First-principles data

According to ωB97M-V//ωB97X-D3(BJ), the gas-phase dissociation Co(CO)(NO)(PMe3) → Co(NO)(PMe3) + CO (remark: not checked against measurements; far from the other functionals; spin-contaminated) has a bond dissociation energy at 0 K of 1.33 eV.
According to hybrid DFT (HSE06), a Pd atom occupying a B lattice site (Pd_B) in BN in F-43m, No. 216 (remark: less sure for a partly filled d or f shell; a charge may not be stable; the host's gap may be too narrow) has a (3-/2-) defect level above the top of the valence band of 5.56 eV and a (3-/2-) defect level below the bottom of the conduction band of 0.23 eV.
At the r2SCAN on HSE06 geometries level, the Cl–Ti complex (Cl_C–Ti_Si) in 4H-SiC (4H polytype, charge -1, spin 1, on the quasi-cubic site of C and the quasi-cubic site of Si, about Cs symmetry, nucleus: Si with 4 C at 1.82 to 1.94 Å, 2.69 Å from the atom with the most spin, mean of 2 alike) (remark: the isotropic part lacks core polarization) shows a ²⁹Si Fermi contact term of -9.22 MHz and a ²⁹Si anisotropic HFCC A_aniso (A∥ = A_iso + 2A_aniso) of -0.50 MHz.
At the rev-vdW-DF2//r2SCAN+rVV10 level, the reaction O-H* + O-Ta(OH)4* → (O)2Ta(OH)3* + H2O (condensation; following O-H* + TaCl5 → O-TaCl4* + HCl and then O-TaCl4* + H2O → O-TaCl3(OH)* + HCl and then O-TaCl3(OH)* + H2O → O-TaCl2(OH)2* + HCl and then O-TaCl2(OH)2* + H2O → O-TaCl(OH)3* + HCl and then O-TaCl(OH)3* + H2O → O-Ta(OH)4* + HCl; the grafted Ta is bonded to one O and two OH of the surface) on hydroxylated α-Al2O3(0001) slab carrying 15.3 bridging OH groups per square nanometre (in-plane supercell area of 1.37 nm²) (remark: not checked against measurements) shows an activation energy of 0.48 eV, a reverse activation energy relative to the adsorbed products of 0.08 eV and an overall ΔE‡ including the desorption step (greatest rise from any state to any that follows it) of 0.69 eV.
According to DFT (r2SCAN), an O atom (bonded to 2 In and 2 Zn; 3.82 Å from the defect) at two interstitial H from a split H2 (charge 0; as one H on metal and a hydroxyl; the metals nearest to either H are In at 1.8 Å, In at 2.6 Å, In at 2.6 Å, In at 2.6 Å and In at 2.7 Å) in a-In–Ga–Zn–O with cation ratio In:Ga:Zn = 4:1:1 (remark: not checked against measurements; a learned potential made the glass; with the core hole its sign may differ) has an O 1s XPS binding energy shift (initial-state approximation) referenced to the mean of all O sites in the defect-free film of 0.02 eV and an initial-state O 1s core-level binding energy shift relative to the same atom in the defect-free structure of -0.03 eV.
At the DFT-PBEsol level, one Ir adatom at the A step of Au(111), the step with a square microfacet (remark: the same calculation in r2SCAN+rVV10 missed its lab check on barriers; the adatom is metastable, as it's lower once it enters or rearranges the surface) shows an energy barrier for adatom hops across the upper terrace of 0.220 eV, a diffusion barrier for hopping along the lower step edge of 0.988 eV, an activation energy for hopping down over the step edge, starting at the upper edge of 0.908 eV, an additional step-edge barrier for hopping down, taken as descent saddle energy minus terrace saddle energy of 0.512 eV, an exchange barrier for interlayer transport down the step, measured from the upper-edge site of 0.002 eV and an Ehrlich–Schwoebel barrier for exchange (step-descent saddle energy minus terrace saddle energy) of -0.394 eV.
According to DFT (r2SCAN), an In atom (bonded to 6 O; 3.69 Å from the defect) at an O vacancy holding one H (charge +1; as H on metal; the missing O was bonded to 3 In; nearest metals In at 2.1 Å, In at 2.2 Å, In at 2.3 Å, In at 3.1 Å and In at 3.2 Å) in In2O3 with an amorphous structure (remark: not checked against measurements; a learned potential made the glass; without the cell's charged background, about 0.2 eV higher per unit of positive charge; with the core hole its sign may differ) has an In 1s XPS binding energy shift (initial-state approximation) referenced to the mean of all In sites in the defect-free film of -0.51 eV and an initial-state In 1s core-level binding energy shift relative to the same atom in the defect-free structure of -0.02 eV.
According to DFT-PBEsol, diffusion of the interstitial N along the (114)[1-10] symmetric tilt grain boundary in C11b WSi2 (remark: not checked against measurements) has a ΔE_seg (reference: same defect in bulk WSi2, negative = segregation favored) of -2.24 eV.
According to r2SCAN+rVV10//rev-vdW-DF2, SiF adsorbed on Si-terminated NbSi2(10-12) precovered with 13.7 Si per nm² (1.53 nm² cell) (remark: the same calculation in rev-vdW-DF2 missed its lab check on clean surfaces; the surface itself rearranges; the layer has a lower arrangement that the search missed) has an energy of formation from HF(g), SiH4(g) and H2(g) of -1.56 eV and a shift in adsorption energy vs. the clean surface (positive if weaker) of 0.37 eV.
At the LAK on r2SCAN geometries level, a Ga atom (bonded to 4 O; 3.46 Å from the defect) at interstitial H (charge -1; as H on metal; nearest metals Ga at 1.6 Å, Zn at 2.9 Å, Zn at 3.1 Å, Ga at 3.2 Å and Zn at 3.4 Å) in a-Ga-Zn-O (cation ratio Ga:Zn = 1:2) (remark: such values missed their lab check; a learned potential made the glass; usually not the lowest form at this charge) shows a ⁷¹Ga quadrupolar coupling constant C_Q of 13.8 MHz.
According to r2SCAN-D4/SMD//B3LYP-D4, scission of the Ge–O linkage in Ge(GeH3)3–OGeH3 (cluster representing the native oxide on Ge) by HCl in water (3 extra explicit H2O, [preassociated etchant] = 1 M, associative mechanism) (remark: this method missed its lab check; rough, as its top isn't a saddle) has an activation free energy at 25 °C (largest rise from the reactants or any earlier minimum) of 39.6 kJ mol⁻¹ and a log10 of the Eyring rate constant per bond (s⁻¹) at 25 °C and 1 M preassociated etchant of 5.9.
According to r2SCAN+rVV10, the band of the bend of OH bonded to Si (mixed with the symmetric Si-O stretch of OH bonded to Si; the 3rd highest in wavenumber of 3 such; one mode per cell) at the reacting site after the step Si-O-H* + HfCl4 → Si-O-HfCl3* + HCl (earlier: SiCl4 binds at O-H and loses Cl as HCl, then H2O replaces the grafted group's Cl with OH, releasing HCl (three times)) on α-cristobalite SiO2(101) slab bearing 4.9 single silanols (≡Si-OH) per square nanometer of surface (in-plane cell area of 1.6 nm²) (remark: such values missed their lab check in r2SCAN+rVV10; the product may have lower forms) has a ν̃_harm of 809 1/cm.
At the r2SCAN+rVV10 level, Ce-doped tetragonal ZrO2 (P42/nmc) with 6.25% of the cation sites substituted (ε_xx = ε_yy = +2% referred to the polar phase's (001) plane, this phase's own lowest-energy orientation, one SQS realization, Zr30Ce2O64) (remark: this method missed its lab check; the tetragonal cell is distorted, and is tetragonal only on average) shows an energy relative to the polar orthorhombic Pca2_1 film of -7.5 meV per formula unit.
At the B3LYP-D4/C-PCM level, the first transition state in the aqueous cleavage of the Si-O bond of Si(C(CH3)3)(OH)2-OSiH3 (a cluster model of a low-k film or a silane's monolayer) by water (3 further explicit waters, in pure water, associative path; at this point: Si-O forms and 2 H transfers) shows a Si–O_LG distance (LG: leaving group) of 1.766 Å, an imag. freq. (abs. value) of 711 1/cm, a forming Si–O bond distance of 1.840 Å and an angle of the bond being formed to the leaving-group bond of 168 deg.
According to PBEsol ΔSCF on HSE06 geometries, an O atom (bonded to 1 H at 0.98 Å, 1 Ga at 1.97 Å, 1 Zn at 2.02 Å and 1 In at 2.42 Å; bonded to the added H; 1.6 Å into the amorphous In3GaZn2O8 from the interface) at an In vacancy with added H (charge +1; spin moment 1 μB; 1.6 Å into the amorphous In3GaZn2O8 from the interface) in a stack of amorphous In3GaZn2O8 capped with amorphous Al2O3 (remark: atoms' shifts narrowly missed their lab check; one small model of the interface; the mean of any spin-split line; the passivant doesn't stay bonded at the defect) has an O 1s binding energy shift relative to the average inside the defect-free amorphous In3GaZn2O8 of 1.66 eV.
At the HISS level, an O vacancy with 2 N in place of 2 O beside it near the interface of Al2O3 on cation-terminated In0.5Ga0.5As(001) (0.1 Å inside In0.5Ga0.5As from interface 1, the cation-terminated top In0.5Ga0.5As (001) surface capped by Al2O3) (remark: one site in one model; not checked against measurements) shows a ΔE of passivation with N2 and O2 molecular references at E_F = E_midgap(In0.5Ga0.5As), negative = exothermic of 8.88 eV.
According to optB88-vdW on rev-vdW-DF2 geometries, an ordered monolayer of the thiol C18H38S (R-SH → RS* + ½ H2, R = octadecyl) on unmodified copper (110) (remark: this kind of calculation missed its lab check; without the metal adatoms that real thiolates bind) has an energetically most favorable coverage on a per-molecule basis (out of 3.72, 4.46 and 5.58) of 4.46 molecules/nm².
According to r2SCAN+rVV10, GaN(0001) with every outermost Ga singly capped (NH2:NH3 = 3:1), after adsorptive uptake of 1.0 HCl nm⁻² (surface area of 1.05 nm² per cell) (remark: a rebuilt layer, which a real surface needn't reach; the polar slab has an unscreened field) has a mean Bader charge (added Cl held by hydrogen bonds alone) of -0.76 e.
At the DFT (r2SCAN) level, Ti-on-Si substitution at the tetragonal-MoSi2(110)/3C-SiC(111) coincidence interface, Si-terminated on the SiC side (solute coverage 1 atom per 0.71 nm², 4:9 coincidence cell, 0.1° rotation, SiC strained -2% and -2.3%) (remark: not checked against measurements; an idealized interface, with no sites tried inside the SiC) shows a free-surface segregation energy from a substitutional site in bulk MoSi2 (negative if bound), solute on the MoSi2 fracture surface of -1.42 eV.
At the HSE06 on r2SCAN geometries level, an H atom (neighbours Zn at 1.64 Å (which has 4 O), In at 1.83 Å (4 O); nearest O at 2.55 and 2.57 Å) at interstitial H (charge -1; as H on metal; nearest metals Zn at 1.6 Å, In at 1.8 Å, Zn at 2.3 Å, Zn at 3.3 Å and In at 3.4 Å) in amorphous In-Zn oxide (In:Zn = 1:2) (remark: such values missed their lab check, which had only other elements; a learned potential made the glass; usually not the lowest form at this charge) shows a ²H quadrupole coupling constant C_Q of 0.060 MHz and a η (EFG) of 0.48.
According to LAK on r2SCAN geometries, an O atom (bonded to 1 Ga and 3 Zn; 4.00 Å from the defect) at an O vacancy (charge 0; the missing O was bonded to 2 In and 2 Zn; nearest metals In at 1.9 Å, In at 1.9 Å, Zn at 2.2 Å, Zn at 2.3 Å and Ga at 3.4 Å) in amorphous InGaZnO4 (cooled at 3 K/ps) (remark: such values missed their lab check; a learned potential made the glass) has a C_Q (e²qQ/h) of ¹⁷O of 2.92 MHz.
At the DFT (r2SCAN) level, Zn2SnO4 (P4122) with 12.5% of the Zn sites occupied by Ti (3.1×10²¹ cm⁻³) (periodically repeated neutral dopants, site with 6 O neighbors, r2SCAN lattice constants of the pristine host, no SOC) (remark: not checked against measurements; one dopant per cell can't show mixed charge states) shows a free electrons per dopant of 1.
At the DFT (r2SCAN) level, GeTe in R3m, No. 160 (polar rhombohedral structure, in biaxial tension in (11-20), equal strains in the plane, free along its normal) (remark: past the first instability in r2SCAN) shows an average biaxial true stress at 8% equibiaxial strain of 3.24 GPa, an average biaxial true stress at 10% equibiaxial strain of 3.48 GPa, an average biaxial true stress at 12% equibiaxial strain of 3.60 GPa, an average biaxial true stress at 14% equibiaxial strain of 3.53 GPa and an average biaxial true stress at 16% equibiaxial strain of 3.38 GPa.
At the DFT (r2SCAN) level, an O atom (bonded to 2 Ga and 1 Zn; 2.53 Å from the defect) at an O vacancy holding one H (charge -1; as H on metal; the missing O was bonded to 1 Ga and 3 Zn; nearest metals Zn at 1.7 Å, Ga at 1.7 Å, Zn at 1.8 Å, Zn at 2.1 Å and Zn at 3.7 Å) in a-Ga-Zn-O (cation ratio Ga:Zn = 1:1) (remark: not checked against measurements; a learned potential made the glass; it may ionize in a larger cell; metals trap two of the electrons; without the cell's charged background, about 0.2 eV higher per unit of positive charge; with the core hole its sign may differ) shows an O 1s XPS binding energy shift (initial-state approximation) referenced to the mean of all O sites in the defect-free film of -0.55 eV and an initial-state O 1s core-level binding energy shift relative to the same atom in the defect-free structure of 0.18 eV.